Computed values

When HoCu2Si2 in I4/mmm is calculated with r²SCAN, the modulus of rigidity is 80 GPa and the E is 199 GPa.